First-principles data

crystal; case; theory; remark; result
amorphous In-Ga oxide (In:Ga = 2:1); "O atom (of a hydroxyl; neighbours In at 2.09 Å (which has 7 O), In at 2.19 Å (6 O), In at 2.36 Å (6 O); H at 1.006 Å; 1.01 Å from the defect) at interstitial H (charge +1; as a hydroxyl; nearest metals In at 2.3 Å, In at 2.5 Å, In at 2.8 Å, In at 2.8 Å and In at 2.8 Å), 1 eV broadening, energy scale calibrated to ZnO's measured peak"; LAK with a full core hole on r²SCAN geometries; "such values missed their lab check; a learned potential made the glass"; "O K-edge absorption onset at a cross section of 0.25 Mb 533.30 eV; E_centroid (O K-edge XAS, 528–548 eV) 539.82 eV; energy position of peak 1 of 3 in the O K-edge X-ray absorption near-edge structure 534.7 eV; energy of the 2nd of 3 maxima in the oxygen K-edge X-ray absorption spectrum 539.1 eV; position of the 3rd of 3 oxygen K-edge X-ray absorption peaks 540.8 eV"
amorphous gallium zinc oxide with an atomic Ga:Zn ratio of 2:1; O atom (neighbours Ga at 1.81 Å (which has 4 O), Ga at 1.91 Å (5 O), Zn at 1.99 Å (4 O)), pristine, quenched model 4, 1 eV broadening, energies calibrated against the measured ZnO peak; r²SCAN with a full core hole; "such values missed their lab check; a learned potential made the glass"; "O K-edge absorption onset at a cross section of 0.25 Mb 532.52 eV; E_centroid (O K-edge XAS, 528–548 eV) 538.91 eV; energy position of peak 1 of 4 in the O K-edge X-ray absorption near-edge structure 534.4 eV; energy of the 2nd of 4 maxima in the oxygen K-edge X-ray absorption spectrum 535.8 eV; position of the 3rd of 4 oxygen K-edge X-ray absorption peaks 538.1 eV; O K-edge NEXAFS peak position (4th of 4) 543.7 eV"
amorphous indium gallium oxide with an atomic In:Ga ratio of 1:5; O atom (neighbours Ga at 1.86 Å (which has 4 O), Ga at 1.87 Å (4 O), In at 2.17 Å (6 O)), pristine, quenched model 8, 1 eV broadening, energies calibrated against the measured ZnO peak; LAK with a full core hole on r²SCAN geometries; "such values missed their lab check; a learned potential made the glass"; "O K-edge absorption onset at a cross section of 0.25 Mb 532.46 eV; E_centroid (O K-edge XAS, 528–548 eV) 538.64 eV; energy position of peak 1 of 4 in the O K-edge X-ray absorption near-edge structure 534.2 eV; energy of the 2nd of 4 maxima in the oxygen K-edge X-ray absorption spectrum 538.0 eV; position of the 3rd of 4 oxygen K-edge X-ray absorption peaks 544.7 eV; O K-edge NEXAFS peak position (4th of 4) 546.7 eV"
amorphous indium zinc oxide with an atomic In:Zn ratio of 1:3; O atom (neighbours Zn at 1.92 Å (which has 4 O), Zn at 1.94 Å (4 O), Zn at 1.95 Å (4 O), Zn at 2.19 Å (4 O)), pristine, quenched model 6, 1 eV broadening, energies calibrated against the measured ZnO peak; LAK with a full core hole on r²SCAN geometries; "such values missed their lab check; a learned potential made the glass"; "O K-edge absorption onset at a cross section of 0.25 Mb 531.75 eV; E_centroid (O K-edge XAS, 528–548 eV) 538.54 eV; energy position of peak 1 of 4 in the O K-edge X-ray absorption near-edge structure 534.5 eV; energy of the 2nd of 4 maxima in the oxygen K-edge X-ray absorption spectrum 536.5 eV; position of the 3rd of 4 oxygen K-edge X-ray absorption peaks 539.7 eV; O K-edge NEXAFS peak position (4th of 4) 543.8 eV"
a-InGaZnO (In:Ga:Zn = 10:1:1); "O atom (of a hydroxyl; neighbours Zn at 2.00 Å (which has 5 O), In at 2.24 Å (6 O), In at 2.32 Å (6 O); H at 0.990 Å; 0.99 Å from the defect) at interstitial H (charge +1; as a hydroxyl; nearest metals Zn at 2.5 Å, In at 2.8 Å, In at 2.9 Å, In at 3.0 Å and In at 3.0 Å), convolved with a 1 eV broadening function, energies calibrated on the observed peak of ZnO"; LAK with a full core hole on r²SCAN geometries; "such values missed their lab check; a learned potential made the glass; the structure isn't a minimum in HSE06; includes a lasting rearrangement of the glass"; "O K-edge absorption onset at a cross section of 0.25 Mb 533.40 eV; E_centroid (O K-edge XAS, 528–548 eV) 539.37 eV; energy position of peak 1 of 2 in the O K-edge X-ray absorption near-edge structure 536.3 eV; energy of the 2nd of 2 maxima in the oxygen K-edge X-ray absorption spectrum 539.2 eV"
a-InGaZnO (In:Ga:Zn = 2:1:1); O atom (neighbours Ga at 1.81 Å (which has 4 O), In at 2.08 Å (6 O)), pristine, quenched model 8, 1 eV broadening, energies calibrated against the measured ZnO peak; LAK with a full core hole on r²SCAN geometries; "such values missed their lab check; a learned potential made the glass"; "O K-edge absorption onset at a cross section of 0.25 Mb 531.30 eV; E_centroid (O K-edge XAS, 528–548 eV) 538.39 eV; energy position of peak 1 of 3 in the O K-edge X-ray absorption near-edge structure 532.9 eV; energy of the 2nd of 3 maxima in the oxygen K-edge X-ray absorption spectrum 537.4 eV; position of the 3rd of 3 oxygen K-edge X-ray absorption peaks 546.1 eV"
a-InGaZnO (In:Ga:Zn = 2:3:1); "O atom (neighbours Ga at 1.82 Å (which has 5 O), Ga at 1.86 Å (5 O), In at 2.07 Å (5 O); 3.01 Å from the defect) at an O vacancy (charge 0; the missing O was bonded to 1 In and 2 Ga; nearest metals Ga at 1.6 Å, Ga at 1.6 Å, In at 2.3 Å, Ga at 3.5 Å and Ga at 3.8 Å), convolved with a 1 eV broadening function, energies calibrated on the observed peak of ZnO"; LAK with a full core hole on r²SCAN geometries; "such values missed their lab check; a learned potential made the glass"; "O K-edge absorption onset at a cross section of 0.25 Mb 531.53 eV; E_centroid (O K-edge XAS, 528–548 eV) 539.25 eV; energy position of peak 1 of 4 in the O K-edge X-ray absorption near-edge structure 534.2 eV; energy of the 2nd of 4 maxima in the oxygen K-edge X-ray absorption spectrum 536.6 eV; position of the 3rd of 4 oxygen K-edge X-ray absorption peaks 539.5 eV; O K-edge NEXAFS peak position (4th of 4) 541.7 eV"
amorphous indium gallium oxide with an atomic In:Ga ratio of 1:2; O atom (neighbours Ga at 1.84 Å (which has 4 O), In at 2.07 Å (5 O), In at 2.16 Å (6 O)), pristine, quenched model 7, 1 eV broadening, energies calibrated against the measured ZnO peak; LAK with a full core hole on r²SCAN geometries; "such values missed their lab check; a learned potential made the glass"; "O K-edge absorption onset at a cross section of 0.25 Mb 531.92 eV; E_centroid (O K-edge XAS, 528–548 eV) 538.40 eV; energy position of peak 1 of 3 in the O K-edge X-ray absorption near-edge structure 533.6 eV; energy of the 2nd of 3 maxima in the oxygen K-edge X-ray absorption spectrum 537.3 eV; position of the 3rd of 3 oxygen K-edge X-ray absorption peaks 539.4 eV"
amorphous In-Ga-Zn oxide (In:Ga:Zn = 3:2:1); O atom (neighbours In at 2.23 Å (which has 5 O), In at 2.24 Å (6 O), In at 2.28 Å (6 O), In at 2.33 Å (5 O)), defect-free, quenched sample 1, 1 eV broadening, energy scale calibrated to ZnO's measured peak; r²SCAN with a full core hole; "such values missed their lab check; a learned potential made the glass"; "O K-edge absorption onset at a cross section of 0.25 Mb 531.00 eV; E_centroid (O K-edge XAS, 528–548 eV) 537.75 eV; energy position of peak 1 of 3 in the O K-edge X-ray absorption near-edge structure 532.7 eV; energy of the 2nd of 3 maxima in the oxygen K-edge X-ray absorption spectrum 537.5 eV; position of the 3rd of 3 oxygen K-edge X-ray absorption peaks 544.4 eV"
a-InGaZnO (In:Ga:Zn = 2:1:3); O atom (neighbours Zn at 1.96 Å (which has 4 O), Zn at 1.98 Å (4 O), In at 2.08 Å (5 O), In at 2.51 Å (6 O)), pristine, quenched model 2, 1 eV broadening, energies calibrated against the measured ZnO peak; r²SCAN with a full core hole; "such values missed their lab check; a learned potential made the glass"; "O K-edge absorption onset at a cross section of 0.25 Mb 531.46 eV; E_centroid (O K-edge XAS, 528–548 eV) 538.32 eV; energy position of peak 1 of 3 in the O K-edge X-ray absorption near-edge structure 533.3 eV; energy of the 2nd of 3 maxima in the oxygen K-edge X-ray absorption spectrum 538.5 eV; position of the 3rd of 3 oxygen K-edge X-ray absorption peaks 546.5 eV"
a-InGaZnO (In:Ga:Zn = 2:1:2); O atom (neighbours Zn at 1.99 Å (which has 5 O), In at 2.18 Å (5 O), In at 2.24 Å (5 O), In at 2.26 Å (6 O)), pristine, quenched model 6, 1 eV broadening, energies calibrated against the measured ZnO peak; r²SCAN with half a core hole; "such values missed their lab check; a learned potential made the glass"; "O K-edge absorption onset at a cross section of 0.25 Mb 531.17 eV; E_centroid (O K-edge XAS, 528–548 eV) 538.46 eV; energy position of peak 1 of 3 in the O K-edge X-ray absorption near-edge structure 533.4 eV; energy of the 2nd of 3 maxima in the oxygen K-edge X-ray absorption spectrum 539.5 eV; position of the 3rd of 3 oxygen K-edge X-ray absorption peaks 546.4 eV"
amorphous gallium zinc oxide with an atomic Ga:Zn ratio of 1:5; O atom (neighbours Zn at 1.91 Å (which has 4 O), Zn at 1.98 Å (4 O), Zn at 1.98 Å (4 O), Zn at 2.04 Å (4 O)), pristine, quenched model 4, 1 eV broadening, energies calibrated against the measured ZnO peak; LAK with a full core hole on r²SCAN geometries; "such values missed their lab check; a learned potential made the glass"; "O K-edge absorption onset at a cross section of 0.25 Mb 531.60 eV; E_centroid (O K-edge XAS, 528–548 eV) 538.72 eV; energy position of peak 1 of 3 in the O K-edge X-ray absorption near-edge structure 534.0 eV; energy of the 2nd of 3 maxima in the oxygen K-edge X-ray absorption spectrum 539.0 eV; position of the 3rd of 3 oxygen K-edge X-ray absorption peaks 544.7 eV"
a-InGaZnO (In:Ga:Zn = 1:3:2); "O atom (of a hydroxyl; neighbours Ga at 1.95 Å (which has 5 O), Ga at 1.99 Å (5 O); H at 0.974 Å; 0.97 Å from the defect) at interstitial H (charge +1; as a hydroxyl; nearest metals Ga at 2.5 Å, Ga at 2.5 Å, Ga at 3.3 Å, Zn at 3.4 Å and Ga at 3.5 Å), convolved with a 1 eV broadening function, energies calibrated on the observed peak of ZnO"; LAK with a full core hole on r²SCAN geometries; "such values missed their lab check; a learned potential made the glass"; "O K-edge absorption onset at a cross section of 0.25 Mb 533.85 eV; E_centroid (O K-edge XAS, 528–548 eV) 539.34 eV; energy position of peak 1 of 2 in the O K-edge X-ray absorption near-edge structure 536.0 eV; energy of the 2nd of 2 maxima in the oxygen K-edge X-ray absorption spectrum 544.8 eV"
a-InGaZnO (In:Ga:Zn = 4:2:3); O atom (neighbours Ga at 1.86 Å (which has 4 O), In at 2.18 Å (6 O), In at 2.18 Å (6 O)), pristine, quenched model 5, 1 eV broadening, energies calibrated against the measured ZnO peak; r²SCAN with half a core hole; "such values missed their lab check; a learned potential made the glass"; "O K-edge absorption onset at a cross section of 0.25 Mb 531.90 eV; E_centroid (O K-edge XAS, 528–548 eV) 538.45 eV; energy position of peak 1 of 3 in the O K-edge X-ray absorption near-edge structure 533.8 eV; energy of the 2nd of 3 maxima in the oxygen K-edge X-ray absorption spectrum 536.6 eV; position of the 3rd of 3 oxygen K-edge X-ray absorption peaks 538.6 eV"
amorphous indium gallium oxide with an atomic In:Ga ratio of 3:1; O atom (neighbours Ga at 1.94 Å (which has 5 O), In at 2.17 Å (6 O), In at 2.26 Å (5 O), In at 2.26 Å (5 O)), pristine, quenched model 8, 1 eV broadening, energies calibrated against the measured ZnO peak; r²SCAN with half a core hole; "such values missed their lab check; a learned potential made the glass"; "O K-edge absorption onset at a cross section of 0.25 Mb 531.49 eV; E_centroid (O K-edge XAS, 528–548 eV) 538.76 eV; energy position of peak 1 of 4 in the O K-edge X-ray absorption near-edge structure 533.7 eV; energy of the 2nd of 4 maxima in the oxygen K-edge X-ray absorption spectrum 537.3 eV; position of the 3rd of 4 oxygen K-edge X-ray absorption peaks 540.2 eV; O K-edge NEXAFS peak position (4th of 4) 546.3 eV"
amorphous indium gallium oxide with an atomic In:Ga ratio of 1:1; "O atom (of a hydroxyl; neighbours Ga at 2.03 Å (which has 5 O), Ga at 2.10 Å (5 O), In at 2.31 Å (6 O); H at 0.971 Å; 0.97 Å from the defect) at interstitial H (charge +1; as a hydroxyl; nearest metals Ga at 2.5 Å, In at 2.6 Å, Ga at 2.6 Å, Ga at 2.7 Å and In at 2.8 Å), convolved with a 1 eV broadening function, energies calibrated on the observed peak of ZnO"; r²SCAN with half a core hole; "such values missed their lab check; a learned potential made the glass; includes a lasting rearrangement of the glass"; "O K-edge absorption onset at a cross section of 0.25 Mb 533.70 eV; E_centroid (O K-edge XAS, 528–548 eV) 540.41 eV; energy position of peak 1 of 2 in the O K-edge X-ray absorption near-edge structure 537.0 eV; energy of the 2nd of 2 maxima in the oxygen K-edge X-ray absorption spectrum 542.8 eV"
a-InGaZnO (In:Ga:Zn = 1:1:2); O atom (neighbours Zn at 1.82 Å (which has 4 O), Zn at 1.91 Å (4 O), In at 2.14 Å (6 O)), pristine, quenched model 8, 1 eV broadening, energies calibrated against the measured ZnO peak; r²SCAN with half a core hole; "such values missed their lab check; a learned potential made the glass"; "O K-edge absorption onset at a cross section of 0.25 Mb 531.51 eV; E_centroid (O K-edge XAS, 528–548 eV) 538.77 eV; energy position of peak 1 of 4 in the O K-edge X-ray absorption near-edge structure 533.1 eV; energy of the 2nd of 4 maxima in the oxygen K-edge X-ray absorption spectrum 536.8 eV; position of the 3rd of 4 oxygen K-edge X-ray absorption peaks 539.9 eV; O K-edge NEXAFS peak position (4th of 4) 546.9 eV"
InGaZnO4 (amorphous, low density, 4.75 g/cm³); O atom (neighbours Ga at 1.83 Å (which has 4 O), Ga at 1.87 Å (4 O), Zn at 2.06 Å (4 O)), pristine, quenched model 5, 1 eV broadening, energies calibrated against the measured ZnO peak; LAK with a full core hole on r²SCAN geometries; "such values missed their lab check; a learned potential made the glass"; "O K-edge absorption onset at a cross section of 0.25 Mb 532.13 eV; E_centroid (O K-edge XAS, 528–548 eV) 538.38 eV; energy position of peak 1 of 2 in the O K-edge X-ray absorption near-edge structure 535.1 eV; energy of the 2nd of 2 maxima in the oxygen K-edge X-ray absorption spectrum 540.0 eV"
amorphous indium zinc oxide with an atomic In:Zn ratio of 1:5; O atom (neighbours Zn at 2.02 Å (which has 5 O), Zn at 2.05 Å (5 O), In at 2.20 Å (6 O), In at 2.26 Å (5 O)), pristine, quenched model 2, 1 eV broadening, energies calibrated against the measured ZnO peak; r²SCAN with a full core hole; "such values missed their lab check; a learned potential made the glass"; "O K-edge absorption onset at a cross section of 0.25 Mb 531.40 eV; E_centroid (O K-edge XAS, 528–548 eV) 538.38 eV; energy position of peak 1 of 2 in the O K-edge X-ray absorption near-edge structure 534.3 eV; energy of the 2nd of 2 maxima in the oxygen K-edge X-ray absorption spectrum 538.9 eV"
a-InGaZnO (In:Ga:Zn = 2:2:1); O atom (neighbours Ga at 1.97 Å (which has 5 O), In at 2.17 Å (5 O), In at 2.32 Å (5 O), In at 2.33 Å (5 O)), pristine, quenched model 6, 1 eV broadening, energies calibrated against the measured ZnO peak; r²SCAN with half a core hole; "such values missed their lab check; a learned potential made the glass"; "O K-edge absorption onset at a cross section of 0.25 Mb 531.54 eV; E_centroid (O K-edge XAS, 528–548 eV) 538.27 eV; energy position of peak 1 of 3 in the O K-edge X-ray absorption near-edge structure 533.0 eV; energy of the 2nd of 3 maxima in the oxygen K-edge X-ray absorption spectrum 535.2 eV; position of the 3rd of 3 oxygen K-edge X-ray absorption peaks 537.4 eV"
amorphous Ga2O3; O atom (neighbours Ga at 1.82 Å (which has 4 O), Ga at 1.97 Å (6 O), Ga at 1.98 Å (5 O)), pristine, quenched model 5, 1 eV broadening, energies calibrated against the measured ZnO peak; r²SCAN with half a core hole; "such values missed their lab check; a learned potential made the glass"; "O K-edge absorption onset at a cross section of 0.25 Mb 532.70 eV; E_centroid (O K-edge XAS, 528–548 eV) 539.40 eV; energy position of peak 1 of 3 in the O K-edge X-ray absorption near-edge structure 536.6 eV; energy of the 2nd of 3 maxima in the oxygen K-edge X-ray absorption spectrum 539.6 eV; position of the 3rd of 3 oxygen K-edge X-ray absorption peaks 541.8 eV"
a-InGaZnO (In:Ga:Zn = 3:1:1); O atom (neighbours Zn at 1.96 Å (which has 4 O), In at 2.13 Å (6 O), In at 2.13 Å (6 O), In at 2.18 Å (6 O)), pristine, quenched model 6, 1 eV broadening, energies calibrated against the measured ZnO peak; r²SCAN with half a core hole; "such values missed their lab check; a learned potential made the glass"; "O K-edge absorption onset at a cross section of 0.25 Mb 531.84 eV; E_centroid (O K-edge XAS, 528–548 eV) 538.83 eV; energy position of peak 1 of 2 in the O K-edge X-ray absorption near-edge structure 533.7 eV; energy of the 2nd of 2 maxima in the oxygen K-edge X-ray absorption spectrum 539.6 eV"
a-InGaZnO (In:Ga:Zn = 1:3:6); O atom (neighbours Zn at 2.04 Å (which has 4 O), Ga at 2.07 Å (5 O), In at 2.17 Å (5 O), In at 2.24 Å (6 O)), pristine, quenched model 6, 1 eV broadening, energies calibrated against the measured ZnO peak; r²SCAN with a full core hole; "such values missed their lab check; a learned potential made the glass"; "O K-edge absorption onset at a cross section of 0.25 Mb 531.87 eV; E_centroid (O K-edge XAS, 528–548 eV) 538.13 eV; energy position of peak 1 of 3 in the O K-edge X-ray absorption near-edge structure 534.0 eV; energy of the 2nd of 3 maxima in the oxygen K-edge X-ray absorption spectrum 537.4 eV; position of the 3rd of 3 oxygen K-edge X-ray absorption peaks 543.4 eV"
amorphous In-Zn oxide (In:Zn = 5:1); O atom (neighbours In at 2.02 Å (which has 4 O), In at 2.12 Å (6 O), In at 2.18 Å (6 O)), defect-free, quenched sample 1, 1 eV broadening, energy scale calibrated to ZnO's measured peak; r²SCAN with half a core hole; "such values missed their lab check; a learned potential made the glass"; "O K-edge absorption onset at a cross section of 0.25 Mb 531.03 eV; E_centroid (O K-edge XAS, 528–548 eV) 538.33 eV; energy position of peak 1 of 2 in the O K-edge X-ray absorption near-edge structure 533.1 eV; energy of the 2nd of 2 maxima in the oxygen K-edge X-ray absorption spectrum 537.9 eV"
amorphous Ga-Zn oxide (Ga:Zn = 1:2); "O atom (neighbours Ga at 1.86 Å (which has 4 O), Zn at 2.01 Å (4 O), Zn at 2.01 Å (4 O), Zn at 2.18 Å (4 O); 2.73 Å from the defect) at an O vacancy (charge +2; the missing O was bonded to 4 Zn; nearest metals Zn at 2.1 Å, Zn at 2.4 Å, Zn at 2.5 Å, Zn at 2.9 Å and Ga at 3.0 Å), 1 eV broadening, energy scale calibrated to ZnO's measured peak"; r²SCAN with half a core hole; "such values missed their lab check; a learned potential made the glass; includes a lasting rearrangement of the glass"; "O K-edge absorption onset at a cross section of 0.25 Mb 531.90 eV; E_centroid (O K-edge XAS, 528–548 eV) 538.79 eV; energy position of peak 1 of 2 in the O K-edge X-ray absorption near-edge structure 535.4 eV; energy of the 2nd of 2 maxima in the oxygen K-edge X-ray absorption spectrum 537.7 eV"
amorphous Ga-Zn oxide (Ga:Zn = 5:1); "O atom (neighbours Ga at 1.88 Å (which has 4 O), Ga at 1.90 Å (5 O), Ga at 1.91 Å (4 O); 2.16 Å from the defect) at an O vacancy (charge +2; the missing O was bonded to 2 Ga and 1 Zn; nearest metals Ga at 2.1 Å, Ga at 2.5 Å, Zn at 2.6 Å, Ga at 2.9 Å and Ga at 3.3 Å), 1 eV broadening, energy scale calibrated to ZnO's measured peak"; r²SCAN with half a core hole; "such values missed their lab check; a learned potential made the glass; includes a lasting rearrangement of the glass"; "O K-edge absorption onset at a cross section of 0.25 Mb 533.25 eV; E_centroid (O K-edge XAS, 528–548 eV) 538.91 eV; energy position of peak 1 of 2 in the O K-edge X-ray absorption near-edge structure 535.3 eV; energy of the 2nd of 2 maxima in the oxygen K-edge X-ray absorption spectrum 538.1 eV"
amorphous In2O3; "O atom (of a hydroxyl; neighbours In at 2.10 Å (which has 5 O), In at 2.27 Å (6 O); H at 0.981 Å; 0.98 Å from the defect) at interstitial H (charge +1; as a hydroxyl; nearest metals In at 2.6 Å, In at 2.6 Å, In at 2.6 Å, In at 2.7 Å and In at 2.8 Å), 1 eV broadening, energy scale calibrated to ZnO's measured peak"; r²SCAN with a full core hole; "such values missed their lab check; a learned potential made the glass"; "O K-edge absorption onset at a cross section of 0.25 Mb 532.76 eV; E_centroid (O K-edge XAS, 528–548 eV) 539.53 eV; energy position of peak 1 of 4 in the O K-edge X-ray absorption near-edge structure 534.6 eV; energy of the 2nd of 4 maxima in the oxygen K-edge X-ray absorption spectrum 538.8 eV; position of the 3rd of 4 oxygen K-edge X-ray absorption peaks 542.4 eV; O K-edge NEXAFS peak position (4th of 4) 546.7 eV"
amorphous indium zinc oxide with an atomic In:Zn ratio of 1:1; "O atom (neighbours Zn at 2.03 Å (which has 4 O), In at 2.18 Å (4 O), In at 2.42 Å (5 O), In at 2.42 Å (6 O); 2.07 Å from the defect) at an O vacancy (charge +2; the missing O was bonded to 1 In and 2 Zn; nearest metals Zn at 2.0 Å, Zn at 2.1 Å, In at 2.2 Å, Zn at 3.4 Å and Zn at 3.6 Å), convolved with a 1 eV broadening function, energies calibrated on the observed peak of ZnO"; r²SCAN with half a core hole; "such values missed their lab check; a learned potential made the glass"; "O K-edge absorption onset at a cross section of 0.25 Mb 530.00 eV; E_centroid (O K-edge XAS, 528–548 eV) 537.62 eV; energy position of peak 1 of 3 in the O K-edge X-ray absorption near-edge structure 532.4 eV; energy of the 2nd of 3 maxima in the oxygen K-edge X-ray absorption spectrum 534.0 eV; position of the 3rd of 3 oxygen K-edge X-ray absorption peaks 538.4 eV"
amorphous Ga-Zn oxide (Ga:Zn = 1:1); O atom (neighbours Ga at 1.81 Å (which has 5 O), Ga at 1.84 Å (4 O), Zn at 2.06 Å (4 O)), defect-free, quenched sample 3, 1 eV broadening, energy scale calibrated to ZnO's measured peak; r²SCAN with half a core hole; "such values missed their lab check; a learned potential made the glass"; "O K-edge absorption onset at a cross section of 0.25 Mb 532.48 eV; E_centroid (O K-edge XAS, 528–548 eV) 539.28 eV; energy position of peak 1 of 2 in the O K-edge X-ray absorption near-edge structure 537.7 eV; energy of the 2nd of 2 maxima in the oxygen K-edge X-ray absorption spectrum 546.2 eV"
amorphous In-Ga-Zn oxide (In:Ga:Zn = 3:1:2); "O atom (neighbours In at 2.08 Å (which has 5 O), In at 2.11 Å (4 O), In at 2.15 Å (5 O); 2.4 Å from the defect) at an O vacancy (charge 0; the missing O was bonded to 4 In; nearest metals In at 1.7 Å, In at 2.1 Å, In at 2.2 Å, In at 2.4 Å and Ga at 3.4 Å), 1 eV broadening, energy scale calibrated to ZnO's measured peak"; r²SCAN with a full core hole; "such values missed their lab check; a learned potential made the glass; includes a lasting rearrangement of the glass"; "O K-edge absorption onset at a cross section of 0.25 Mb 530.67 eV; E_centroid (O K-edge XAS, 528–548 eV) 538.19 eV; energy position of peak 1 of 4 in the O K-edge X-ray absorption near-edge structure 532.7 eV; energy of the 2nd of 4 maxima in the oxygen K-edge X-ray absorption spectrum 534.6 eV; position of the 3rd of 4 oxygen K-edge X-ray absorption peaks 537.9 eV; O K-edge NEXAFS peak position (4th of 4) 544.3 eV"